With transition-state theory on optB88-vdW//r2SCAN+rVV10, we obtain for the reaction MoO2Cl2 → MoO2Cl* + Cl* on amorphous HfO2 slab terminated by 6.7 F per nm² (1.19 nm² supercell, gas pressure 10 Pa) (remark: r2SCAN+rVV10 missed its lab check on sticking probabilities; includes a rearrangement of the surface; one patch of a glass that a learned potential made; the product can fall back, so it assumes a further step that takes 1 s; the slab has a lower form; with estimated vibrations) a log10 of net reaction events per site per second at 150 °C, disregarding competing reactions of -2.3, a log10 of net reaction events per site per second at 250 °C, disregarding competing reactions of -1.7, a log10 of net reaction events per site per second at 350 °C, disregarding competing reactions of -2.9 and a log10 of net reaction events per site per second at 450 °C, disregarding competing reactions of -4.3.

With transition-state theory on optB88-vdW//r2SCAN+rVV10, we obtain for the reaction [C6H5N]H* + Al(iBu)3 → [C6H5N]Al(iBu)2* + isobutane (Al(iBu)3 = triisobutylaluminium) at a full inhibitor layer of aniline (bound by aniline → C6H6N* + ½ H2; 5.4 per nm²) on bare (111) face of copper (1.48 nm² supercell, gas pressure 10 Pa) (remark: not checked against measurements; a lower path may exist; from a constrained structure, not a true saddle; the final products' energy is unknown; with estimated vibrations) a log10 of net reaction events per site per second at 150 °C, disregarding competing reactions of -72.4, a log10 of net reaction events per site per second at 250 °C, disregarding competing reactions of -59.0 and a log10 of net reaction events per site per second at 350 °C, disregarding competing reactions of -49.9.

Calculations on the reaction [C8H18O3P]* + Mo(CO)6 → [C8H18O3P]Mo(CO)5* + CO at a full inhibitor layer of octylphosphonic acid (bound by OctPO3H2 + OH* → PC8H18O3* + H2O; 4.1 per nm²) on a-SiO2 with a surface OH coverage of 4.1 per nm² (1.45 nm² supercell, gas pressure 10 Pa) with transition-state theory on ωB97M-V//r2SCAN+rVV10 (remark: not checked against measurements; a higher saddle may lie on the way; one patch of a glass that a learned potential made; the slab has a lower form; with estimated vibrations) yield a log10 of net reaction events per site per second at 150 °C, disregarding competing reactions of -30.9, a log10 of net reaction events per site per second at 250 °C, disregarding competing reactions of -25.1 and a log10 of net reaction events per site per second at 350 °C, disregarding competing reactions of -21.1.

Calculations on the reaction [C5H4N]* + HfI4 → I* + [C5H4N]HfI3* at a full inhibitor layer of pyridine (bound by pyridine → C5H4N* + ½ H2; 4.7 per nm²), less one molecule per cell, on bare W(110) (1.48 nm² cell, gas at 10 Pa) with transition-state theory on r2SCAN+rVV10 (remark: not checked against measurements; from a constrained structure, not a true saddle; the top may be a constrained point on the way into the layer; with estimated vibrations) yield a log10 of net reaction events per site per second at 150 °C, disregarding competing reactions of 1.3, a log10 of net reaction events per site per second at 250 °C, disregarding competing reactions of 0.7 and a log10 of net reaction events per site per second at 350 °C, disregarding competing reactions of 0.1.

With transition-state theory on rev-vdW-DF2//r2SCAN+rVV10, we obtain for the reaction C6H9* + H2 → BuCCH + H* at a full inhibitor layer of 1-hexyne (bound by BuCCH → C6H9* + ½ H2; 6.3 per nm²) on bare (0001) face of ruthenium (1.57 nm² supercell, gas pressure 10 Pa) (remark: r2SCAN+rVV10 missed its lab check on layers' densities and losses; a higher saddle may lie on the way; a lower path may exist; the loss may only thin the layer) a log10 of net reaction events per site per second at 150 °C, disregarding competing reactions of -13.2, a log10 of net reaction events per site per second at 250 °C, disregarding competing reactions of -10.1, a log10 of net reaction events per site per second at 350 °C, disregarding competing reactions of -8.0 and a log10 of net reaction events per site per second at 450 °C, disregarding competing reactions of -6.4.

With transition-state theory on rev-vdW-DF2//r2SCAN+rVV10, we obtain for the reaction [C8H19O3P]* + Mo(CO)6 → [C8H19O3P]Mo(CO)5* + CO at a full inhibitor layer of octylphosphonic acid (bound by OctPO3H2 → OctPO3H2*; 4.5 per nm²) on a-Al2O3 with a surface OH coverage of 7.2 per nm² (1.11 nm² supercell, gas pressure 10 Pa) (remark: not checked against measurements; from a constrained structure, not a true saddle; one patch of a glass that a learned potential made; the final products' energy is unknown; the reference layer relaxed to a lower form; the slab has a lower form; with estimated vibrations) a log10 of net reaction events per site per second at 150 °C, disregarding competing reactions of -60.9, a log10 of net reaction events per site per second at 250 °C, disregarding competing reactions of -49.4 and a log10 of net reaction events per site per second at 350 °C, disregarding competing reactions of -41.5.

Calculations on the reaction TiI4 → TiI3* + I* at a full inhibitor layer of aniline (bound by aniline → C6H6N* + ½ H2; 4.5 per nm²) on clean (100) surface of TiN (1.78 nm² supercell, gas pressure 10 Pa) with transition-state theory on optB88-vdW//r2SCAN+rVV10 (remark: not checked against measurements; an unconfirmed saddle; the product can fall back, so it assumes a further step that takes 1 s; with estimated vibrations) yield a log10 of net reaction events per site per second at 250 °C, disregarding competing reactions of -20.3, a log10 of net reaction events per site per second at 400 °C, disregarding competing reactions of -18.8 and a log10 of net reaction events per site per second at 550 °C, disregarding competing reactions of -17.8.

With transition-state theory on r2SCAN+rVV10, we obtain for the reaction [C2H6N]* + Ru(tmm)(CO)3 → [C2H6N]Ru(tmm)(CO)2* + CO (Ru(tmm)(CO)3 = tricarbonyl(trimethylenemethane)ruthenium) at a full inhibitor layer of bis(dimethylamino)dimethylsilane (bound by SiMe2(NMe2)2 → SiC4H12N* + C2H6N*; 1.3 per nm²) on bare TiSi2 (C54) (001) (1.57 nm² supercell, gas pressure 10 Pa) (remark: not checked against measurements; a higher saddle may lie on the way; from a constrained structure, not a true saddle; the constraint may raise the top; the slab has a lower form; the true top may be higher; with estimated vibrations) a log10 of net reaction events per site per second at 150 °C, disregarding competing reactions of -36.2 and a log10 of net reaction events per site per second at 250 °C, disregarding competing reactions of -27.0.

Calculations on the reaction MoO2(acac)* + H2 → (MoO2(acac)·H2)* (with its H-H bond parted) on amorphous TiO2 surface with an OH density of 4.1 nm⁻² and chemisorbed O-MoO2(acac)* formed when MoO2(acac)2 reacts at O-H* and releases Hacac (1.46 nm² supercell, gas pressure 10 Pa) with transition-state theory on HSE06-D3(BJ)//r2SCAN+rVV10 (remark: not checked against measurements; a structure isn't fully relaxed; one patch of a glass that a learned potential made; the precursor's own reaction is doubtful; with estimated vibrations) yield a log10 of net reaction events per site per second at 150 °C, disregarding competing reactions of -20.4, a log10 of net reaction events per site per second at 250 °C, disregarding competing reactions of -15.9, a log10 of net reaction events per site per second at 350 °C, disregarding competing reactions of -12.8 and a log10 of net reaction events per site per second at 450 °C, disregarding competing reactions of -10.6.

With transition-state theory on r2SCAN+rVV10, we obtain for the reaction [C5H4N]H* + MoO2Cl2 → [C5H4N]MoO2Cl* + HCl at a full inhibitor layer of pyridine (bound by pyridine → C5H4N* + H*; 2.0 per nm²) on native oxide of molybdenum, modeled as amorphous MoO3 with 4.1 OH per nm² (1.46 nm² supercell, gas pressure 10 Pa) (remark: not checked against measurements; a structure isn't fully relaxed; from a constrained structure, not a true saddle; its electronic state is in doubt; one patch of a glass that a learned potential made; with estimated vibrations) a log10 of net reaction events per site per second at 250 °C, disregarding competing reactions of 0.1, a log10 of net reaction events per site per second at 400 °C, disregarding competing reactions of 2.1 and a log10 of net reaction events per site per second at 550 °C, disregarding competing reactions of 1.7.

With transition-state theory on rev-vdW-DF2//r2SCAN+rVV10, we obtain for the reaction O-H* + HfCl4 → O-HfCl3* + HCl at a full inhibitor layer of (dimethylamino)trimethylsilane (bound by SiMe3(NMe2) + H* → SiC3H9* + C2H7N; 2.8 per nm²), less one molecule per cell, on hydroxylated (0001) face of hexagonal wurtzite ZnO with OH in bridging positions at 5.6 groups per nm² (1.44 nm² supercell, gas pressure 10 Pa) (remark: not checked against measurements; from a constrained structure, not a true saddle; the polar slab has an unscreened field; the products lie above the transition state; with estimated vibrations) a log10 of net reaction events per site per second at 150 °C, disregarding competing reactions of 1.3, a log10 of net reaction events per site per second at 250 °C, disregarding competing reactions of 3.8 and a log10 of net reaction events per site per second at 350 °C, disregarding competing reactions of 4.1.

With transition-state theory on rev-vdW-DF2//r2SCAN+rVV10, we obtain for the reaction Si(OH)(OtBu)3 → Si(OH)(OtBu)2* + OtBu* (Si(OH)(OtBu)3 = tris(tert-butoxy)(hydroxy)silane) at a full inhibitor layer of (dimethylamino)trimethylsilane (bound by SiMe3(NMe2) → SiC5H14N* + ½ H2; 2.0 per nm²) on bare (110) face of molybdenum (1.54 nm² supercell, gas pressure 10 Pa) (remark: not checked against measurements; a higher saddle may lie on the way; a product has no bond to the surface, and might desorb; from a constrained structure, not a true saddle; other bonds change too; the inhibitors move aside, over an unknown barrier; the product can fall back, so it assumes a further step that takes 1 s; with estimated vibrations) a log10 of net reaction events per site per second at 150 °C, disregarding competing reactions of -41.0, a log10 of net reaction events per site per second at 250 °C, disregarding competing reactions of -36.3 and a log10 of net reaction events per site per second at 350 °C, disregarding competing reactions of -33.1.